First-principles data

Crystal & Symmetry & Case & Theory & Remark & Result \\
\hline
ZnTe (zinc telluride) & - & (100) slab, terminated by a half layer of Zn over Te & r²SCAN+rVV10 & - & average surface stress (fxx + fyy)/2 (positive in tension) -0.1 N/m \\
B8 baria & - & native O interstitial & DD-RSH-CAM & - & (+1/0) level relative to the valence band maximum 0.58 eV; (+1/0) level's depth below the conduction band minimum 4.36 eV; (0/-2) level relative to the valence band maximum 3.04 eV; (0/-2) level's depth below the conduction band minimum 1.90 eV \\
monoclinic ordered Hf₀.₅Zr₀.₅O₂ & Pc, no. 7 & Ta atom occupying a Hf lattice site complexed with an Al atom occupying a Hf lattice site, atomically ordered alloy & r²SCAN & - & (+1/0) level relative to the valence band maximum 0.26 eV; (0/-1) level relative to the valence band maximum 4.22 eV; (-1/-2) level relative to the valence band maximum 4.38 eV \\
hexagonal Y₃CuSiS₇ & P6₃, no. 173 & N atom occupying a S lattice site, 6c site (0.11, 0.58, 0.74), most favorable growth conditions for this defect & r²SCAN with HSE06 band edges & - & defect formation energy at the valence band maximum (q = +1) 2.28 eV; defect formation energy at the valence band maximum (q = -1) 3.32 eV \\
triclinic Sr₅Mo₂N₇(010) surface & P-1, no. 2 & terminated by Sr over N and N & r²SCAN & - & unoccupied surface-state depth (Ec − Ess) 0.73 eV; average surface stress (fxx + fyy)/2 (positive in tension) -0.5 N/m \\
orthorhombic BaCaSn(101) surface & Pnma, no. 62 & terminated by BaSn over Ba & r²SCAN & - & surface energy γ 0.58 J m⁻² \\
orthorhombic lithium superoxide(101) surface & - & terminated by O over Li, from the bulk band edges & HSE06 & - & CBM depth below vacuum 3.84 eV \\
tetragonal AlMoO(PO₄)₂ & P4/ncc, no. 130 & neutral P vacancy, P-rich chemical potentials & r²SCAN+U & - & formation energy without structural relaxation 16.19 eV; ΔM_net 1 Bohr magnetons \\
GaN (gallium mononitride) & - & F interstitial defect complexed with an As atom occupying a N lattice site & HSE06 & As_N–F_i can rearrange into a lower defect; shallow levels aren't counted & lowest stable charge state -1 e \\
rhombohedral TeSe₂ & R-3m, no. 166 & Br atom occupying a Se lattice site & r²SCAN+rVV10 with HSE06 band edges & - & (+1/0) level relative to the valence band maximum 0.41 eV; (+1/0) level's depth below the conduction band minimum 0.00 eV \\
tetragonal Pd₄Sb(121) surface & I4/m, no. 87 & terminated by Pd₄Sb over Pd₄Sb & r²SCAN & - & surface energy γ 1.15 J m⁻² \\
monoclinic BiMgVO₅(10-1) surface & P2₁/c, no. 14 & terminated by a half layer of O over a half layer of O, O, BiMg, O, V, 2 O, V, O, BiMg, O, 2 O, 2 O and O & r²SCAN & - & E − E_VBM of occupied surface states 0.14 eV; unoccupied surface-state depth (Ec − Ess) 0.11 eV; average surface stress (fxx + fyy)/2 (positive in tension) 0.6 N/m \\
trigonal ordered MgSe₀.₅S₀.₅ & P3m1, no. 156 & Se vacancy & HSE06 & - & (+2/+1) level relative to the valence band maximum 2.03 eV; (+2/+1) level's depth below the conduction band minimum 1.82 eV; (+1/0) level relative to the valence band maximum 2.13 eV; (+1/0) level's depth below the conduction band minimum 1.72 eV \\
YNiGe3 & Cmmm & (001) surface, ending in half a plane of YGe over NiGe2 & r²SCAN & - & average surface stress (fxx + fyy)/2 (positive in tension) 1.1 N/m \\
R-diniobium pentoxide & - & O vacancy, 4i site, fractional coordinates 0.15, 0, 0.51, growth regime where this defect forms most readily & r²SCAN with HSE06 band edges & further charges may be stable & formation energy (EF = Eg/2) -1.31 eV \\
Heusler Co2MnSi & Fm-3m & (111) surface, ending in Mn over Co and, on the other side, ending in Co over Si & r²SCAN & - & mean specific surface energy 2.81 J m⁻²; average tensile surface stress (τ11 + τ22)/2 3.1 N/m \\
cubic Ti₇TaC₈ & Fm-3m, no. 225 & neutral Ta vacancy, Ta-rich chemical potentials & r²SCAN & - & E_f 6.76 eV \\
monoclinic SrSiN₂ & P2₁/c, no. 14 & native N interstitial, growth conditions giving the lowest defect formation energy & r²SCAN with HSE06 band edges & - & formation energy (EF = Eg/2) 3.69 eV \\
triclinic Rb₂Li₂GeO₄(010) surface & P-1, no. 2 & terminated by Li over Rb, O and O, from the bulk band edges & r²SCAN & - & E_vac − E_VBM 3.01 eV \\
CdZnTe2 & Cm & - & r²SCAN+rVV10 with HSE06 band edges & only lower bounds & p-type doping limit above the VBM -0.48 eV; n-type pinning energy below the conduction band minimum 0.13 eV \\
Mg3ZnO4 & P4/mmm & N on O's site, site 1d at 0.5 0.5 0.5, in the growth that favours it most & r²SCAN with HSE06 band edges & - & defect formation energy at the valence band maximum (q = +1) 1.75 eV; defect formation energy at the valence band maximum (q = 0) 2.73 eV; defect formation energy at the valence band maximum (q = -1) 4.32 eV \\
monoclinic CrVTe₄ & C2/m, no. 12 & - & r²SCAN+rVV10 & - & monolayer thickness t (top to bottom atomic plane) 3.37 angstrom; basal spacing of the crystal 6.26 angstrom; shortest interlayer contact 3.75 angstrom \\
sapphire (aluminum(III) oxide) & - & Be atom occupying an Al lattice site & HSE06 & shallow levels aren't counted & maximum stable defect charge q 2 e; lowest stable charge state -1 e \\
orthorhombic Mg₂CdSeS₂ & Cmc2₁, no. 36 & Cd vacancy & r²SCAN+rVV10 with HSE06 band edges & - & luminescence band width at 300 K for capture of an electron by the defect with charge -1 0.36 eV \\
alpha-Ga₄GeO₈ & C2/m, no. 12 & electron self-trapping & r²SCAN & no self-trapped carrier was found & polaron stabilization energy 0.00 eV \\
monoclinic Ag₂SeO₃ (silver(I) selenite) & P2₁/c, no. 14 & N atom occupying an O lattice site, defect on 4e at 0.31, 0.22, 0.81, at the chemical potentials of the phases the host would decompose to & r²SCAN with HSE06 band edges & - & formation energy (EF = Eg/2) 3.48 eV \\
cubic K3Sb & Fm-3m & Sb vacancy & r²SCAN+rVV10 with HSE06 band edges & - & (+2/+1) level relative to the valence band maximum 0.69 eV; (+2/+1) level's depth below the conduction band minimum 0.78 eV; (+1/0) level relative to the valence band maximum 1.46 eV; (+1/0) level's depth below the conduction band minimum 0.01 eV \\
monoclinic Na₂Cu₂ZrS₄ & C2/m, no. 12 & Zr vacancy & r²SCAN with HSE06 band edges & - & unpaired-spin count for q = -3 1 \\
monoclinic ordered Mg₀.₁₂₅Zn₀.₈₇₅O & Cm, no. 8 & native Mg interstitial & r²SCAN with HSE06 band edges & further charges may be stable & (+2/+1) level relative to the valence band maximum 2.64 eV; (+2/+1) level's depth below the conduction band minimum 0.18 eV; (+1/0) level relative to the valence band maximum 2.77 eV; (+1/0) level's depth below the conduction band minimum 0.04 eV \\
La7Pd3 & P63mc & (10-11) surface, ending in LaPd2 over 4 La & r²SCAN & - & work function Φ 2.88 eV \\
tetragonal CuAlS₂ (copper aluminium disulphide) & P-4m2, no. 115 & F atom occupying a S lattice site & HSE06 & - & (+1/-1) level relative to the valence band maximum 1.72 eV; (+1/-1) level's depth below the conduction band minimum 1.04 eV \\
HfO2 & Pca21 & Si on Hf's site next to a vacancy of Hf & PBE0 & the host may rearrange around Si_Hf–v_Hf(-2); v_Hf can rearrange into a lower defect & complex binding energy (Si_Hf⁰ + V_Hf⁻² ⇌ (Si_Hf–V_Hf)⁻², energy released on pairing) 1.24 eV \\